[BLYP] PdAg (P-6m2), (11-20) surface, 5.6 Å film (remark: doubtful: it includes the strain energy of another functional's geometry): surface energy = 0.75 J m⁻²
[r²SCAN] cubic Os1 Sb1 Ta1 (F4̄3m, no. 216), (110) face, 10.9 Å thick: surface energy = 2.13 J m⁻²
[GGA-PBEsol] monoclinic Ge1 N2 Sr1 (P2₁/c, no. 14), (001) face, 10.5 Å thick: surface energy = 1.23 J m⁻²
[r²SCAN] trigonal Al2 As2 B1 P1 (P3m1, no. 156), (112̄0) face, 3.7 Å thick: surface energy = 0.40 J m⁻²
[HISS] Sc4TiIn5 (P4/mmm), (110) surface, 4.4 Å film (remark: doubtful: it includes the strain energy of another functional's geometry): surface energy = 1.08 J m⁻²
[rigid-ion Morse (force field)] tetragonal Mg3 Mn1 O4 (I4/mmm, no. 139), (100) face, 8.5 Å thick (remark: not the ground state): surface energy = 1.05 J m⁻²
[GGA-PBEsol] orthorhombic In3 P2 Sb1 (Cmc2₁, no. 36), (110) face, 12.7 Å thick: surface energy = 0.47 J m⁻²
[PET-MAD-S 1.6+D3(BJ) (machine-learned potential)] HgZn2S2Se (P3m1), (11-20) surface, 6.0 Å film: surface energy = 0.53 J m⁻²
[GGA-PBEsol] monoclinic Ba3 Bi4 Sc2 (C2/m, no. 12), (010) face, 7.4 Å thick: surface energy = 0.71 J m⁻²
[HISS] Ti2V2GaS8 (Imm2), (110) surface, 9.7 Å film (remark: doubtful: it includes the strain energy of another functional's geometry): surface energy = 0.32 J m⁻²
[WC] tetragonal Ca1 Pt2 Y1 (P4/mmm, no. 123), (110) face, 12.2 Å thick (remark: doubtful: it includes the strain energy of another functional's geometry): surface energy = 1.07 J m⁻²
[GGA-PBEsol] monoclinic Cd3 Cl2 O2 (P2₁/c, no. 14), (001) face, 14.9 Å thick: surface energy = 0.63 J m⁻²
[MACE-MPA-0 (machine-learned potential)] tetragonal Nb5 Ta4 (I4/mmm, no. 139), (100) face, 19.7 Å thick: surface energy = 2.47 J m⁻²
[WC] orthorhombic Ni2 W1 (Immm, no. 71), (110) face, 6.4 Å thick (remark: doubtful: it includes the strain energy of another functional's geometry): surface energy = 2.91 J m⁻²
[HSE] rhombohedral Ag2 Al1 Y4 Zn1 (R3̄m, no. 166), (101̄0) face, 4.4 Å thick (remark: doubtful: it includes the strain energy of another functional's geometry): surface energy = 1.20 J m⁻²
[r²SCAN] CaLaCuTe3 (P21/m), (001) surface, 9.6 Å film: surface energy = 0.27 J m⁻²
[HISS] hexagonal Mg3 Rh2 Ru1 Sn3 (P6̄2m, no. 189), (101̄0) face, 19.5 Å thick (remark: doubtful: it includes the strain energy of another functional's geometry): surface energy = 1.37 J m⁻²
[GGA-PBEsol] LaZrSbO6 (P312), (11-20) surface, 5.4 Å film: surface energy = 1.07 J m⁻²
[r²SCAN] tetragonal Mg1 O4 Zn3 (I4/mmm, no. 139), (100) face, 6.4 Å thick: surface energy = 0.91 J m⁻²
[HSEsol] Ti2Nb2CN3 (C2/m), (010) surface, 6.1 Å film (remark: doubtful: it includes the strain energy of another functional's geometry): surface energy = 3.10 J m⁻²
[HSE] orthorhombic C1 Hf2 N2 Nb2 (Imm2, no. 44), (100) face, 11.0 Å thick (remark: doubtful: it includes the strain energy of another functional's geometry): surface energy = 1.74 J m⁻²
[MS2] trigonal Al2 Sc1 Si2 (P3̄m1, no. 164), (0001) face, 18.5 Å thick (remark: doubtful: it includes the strain energy of another functional's geometry): surface energy = 0.97 J m⁻²
[GGA-PBEsol] trigonal C3 Si5 (P3m1, no. 156), (112̄0) face, 6.3 Å thick: surface energy = 1.57 J m⁻²
[HISS] tetragonal In3 Ti1 (I4/mmm, no. 139), (100) face, 4.2 Å thick (remark: doubtful: it includes the strain energy of another functional's geometry): surface energy = 1.11 J m⁻²